Calculated properties

## ClF3 on hydroxylated bixbyite In2O3(111) with 3.4 bridging OH per nm², coverage 0.56 per nm², reacted: split into OFCl (with O from the surface, unbound) and 2 × F (on In), 2 Cl-F bonds opened
RPBE-D3//r2SCAN+rVV10 results
remark: not checked against measurements; other products may be lower
adsorption energy of the reacted state relative to the gas-phase molecule (negative if exothermic): -2.47 eV

## Si2H6 adsorbed on Ge(100)-(2×1), with one OH and one H on each dimer, and every OH on the same side of the row, coverage 0.78 per nm², reacted: split into SiOH3 (with OH from the surface, on Ge) and SiH4 (unbound), 1 Si-H and 1 Si-Si bonds opened and 1 Si-H bond formed
r2SCAN+rVV10 results
remark: not checked against measurements; other products may be lower
adsorption energy of the reacted state relative to the gas-phase molecule (negative if exothermic): -1.47 eV

## B2H6 on the fluorinated rutile SnO2(110) surface carrying 4.7 terminal and 4.7 bridging F atoms per nm², coverage 0.78 per nm², reacted: split into B2H5 (on F) and H (on F), 1 B-H bond opened
RPBE-D3//r2SCAN+rVV10 results
remark: not checked against measurements; electrons probably enter the slab's conduction band, so it's sensitive to the cell and method; depends on the slab's thickness; other products may be lower
adsorption energy of the reacted state relative to the gas-phase molecule (negative if exothermic): -1.78 eV

## RuO4 adsorbed on a bare Si0.5Ge0.5(100) slab, p(2×2), dimers buckled, coverage 0.82 per nm², reacted: split into RuO (on Ge and Si), 2 × O (on Ge and Si) and O (on Si), 3 Ru-O bonds opened
r2SCAN+rVV10 results
remark: this method missed its lab check; one random arrangement of the alloy; other products may be lower
adsorption energy of the reacted state relative to the gas-phase molecule (negative if exothermic): -7.43 eV

## HBr adsorbate on the clean (110) surface of niobium, coverage 0.81 per nm², reacted: split into Br (on Nb) and H (on Nb), 1 Br-H bond opened
rev-vdW-DF2 results
remark: the same calculation in r2SCAN+rVV10 missed its lab check; other products may be lower
adsorption energy of the reacted state relative to the gas-phase molecule (negative if exothermic): -3.62 eV

## XeF2/β-Si3N4(0001) (clean surface), coverage 0.67 per nm², reacted: split into Xe (on Si) and 2 × F (on Si), 2 Xe-F bonds opened
r2SCAN+rVV10 results
remark: not checked against measurements; the surface is metastable, as it has a lower form
adsorption energy of the reacted state relative to the gas-phase molecule (negative if exothermic): -7.87 eV

## H2O2 adsorbate on the clean (110) surface of tantalum, coverage 0.81 per nm², reacted: split into 2 × OH (on Ta), 1 O-O bond opened
rev-vdW-DF2 results
remark: the same calculation in r2SCAN+rVV10 missed its lab check
adsorption energy of the reacted state relative to the gas-phase molecule (negative if exothermic): -7.50 eV

## SiHMe3 adsorbed on bare wurtzite ZnO(10-10), coverage 0.75 per nm², reacted: split into SiC3H9 (on O) and H (on Zn), 1 Si-H bond opened
rev-vdW-DF2//r2SCAN+rVV10 results
remark: not checked against measurements; other products may be lower
adsorption energy of the reacted state relative to the gas-phase molecule (negative if exothermic): -1.54 eV

## adsorbed Si2Cl6 on a hydroxylated monoclinic HfO2(-111) slab with 2.3 terminal OH, 2.3 bridging OH and 2.3 H2O per square nanometre, coverage 0.76 per nm², reacted: split into Si2Cl4 (on O) and 2 × Cl (on Hf), 2 Si-Cl bonds opened
r2SCAN+rVV10 results
remark: not checked against measurements; other products may be lower
adsorption energy of the reacted state relative to the gas-phase molecule (negative if exothermic): -2.70 eV

## ClF3 over W(110) half covered by a (2×1) O adlayer in threefold hollows, coverage 0.88 per nm², reacted: split into Cl (on W) and 3 × F (on W), 3 Cl-F bonds opened
r2SCAN+rVV10 results
remark: not checked against measurements
adsorption energy of the reacted state relative to the gas-phase molecule (negative if exothermic): -12.23 eV

## GaEt3 adsorbed on bare Cu2O(111), coverage 0.81 per nm², reacted: split into GaC4H10 (on O) and CuC2H5O (with CuO from the surface, unbound), 1 Ga-C bond opened
HSE06-D3//r2SCAN+rVV10 results
remark: not checked against measurements; other products may be lower
adsorption energy of the reacted state relative to the gas-phase molecule (negative if exothermic): -3.03 eV

## Si2H6 adsorption on fluorinated β-Ga2O3(010) (2.9 F_t and 8.7 F_br per nm²), coverage 0.73 per nm², reacted: split into SiH2F (with F from the surface, on O) and SiH4 (unbound), 1 Si-H and 1 Si-Si bonds opened and 1 Si-H bond formed
ωB97M-V//r2SCAN+rVV10 results
remark: not checked against measurements; the surface is metastable, as it has a lower form; other products may be lower
adsorption energy of the reacted state relative to the gas-phase molecule (negative if exothermic): -1.23 eV